We ran r2SCAN+rVV10 on Li1 Na1 Pa1 Se3 [P2_1/m, #11] and found that its energy above hull is 33 meV/atom, its cohesive energy is 4.48 eV/atom, its density is 5.57 g/cm³ and its formation energy with spin-orbit coupling is -1.524 eV/atom. We ran HSE06 on C14H15BrN2O2 [C2, #5] and found that its calculated least direct gap is 3.90 eV and its calculated band gap with spin-orbit coupling is 3.87 eV. When Na3Ho3TeS8 [R-3m] is calculated with r2SCAN shifted to the HSE06 gap, the refractive index at long wavelengths is 2.52, the electronic permittivity is 6.37, the refractive index at 589 nm is 2.81, the birefringence at long wavelengths is 0.264, the birefringence at 589 nm is 0.434 and the onset of direct absorption at 1 per μm is 2.66 eV. We ran r²SCAN on Mn1 Na2 Se4 U1 [P2/m, #10] and found that its volume is 24.5 Å³/atom. When C18H14F4N2O2 [P-1, #2] is calculated with r2SCAN+rVV10, the elastic constant (C11) is 23.8 GPa, the elastic constant (C12) is 20.0 GPa, the elastic constant (C13) is 13.6 GPa, the elastic constant (C22) is 49.6 GPa, the elastic constant (C23) is 19.0 GPa and the elastic constant (C33) is 20.3 GPa. We ran r²SCAN on Bi2 Na2 O1 Ti2 [I4/mmm, #139] and found that its states at the Fermi level is 0.25 per eV per atom. We ran r2SCAN+rVV10 on Au1 I2 K3 [Immm, #71] and found that its nearest neighbours (K–Au) is 3.35 Å and its nearest neighbours (K–I) is 3.45 Å. When K3SmNb2O8 [P-3m1] is calculated with r2SCAN shifted to the HSE06 gap, the refractive index at 589 nm (across c) is 1.78 and the refractive index at 589 nm (along c) is 1.85. We ran r²SCAN on Os1 P4 Ru1 [P2/m, #10] and found that its mean Bader charge (Ru) is 0.18 e, its mean Bader charge (Os) is 0.15 e and its mean Bader charge (P) is -0.08 e. We ran r²SCAN on PuZrF7 [P21] and found that its energy above hull is 48 meV/atom, its cohesive energy is 5.74 eV/atom, its density is 5.13 g/cm³ and its formation energy with spin-orbit coupling is -4.048 eV/atom. We ran r²SCAN on CuWO4 (copper tungstate) [P-1, #2] and found that its bulk over shear modulus is 2.10, its longitudinal sound speed is 4.40 km/s, its transverse sound speed is 2.38 km/s, its mean sound speed is 2.65 km/s, its Debye temperature is 343 K and its minimum lattice thermal conductivity is 0.96 W/(m K). We ran r²SCAN on Hf1 Mg1 Sn1 Zn1 [Pmmm, #47] and found that its electrons per atom (filled shells, Sn 5p) is 3.5 and its band centre from the Fermi level (filled shells, Sn 5p) is -3.69 eV.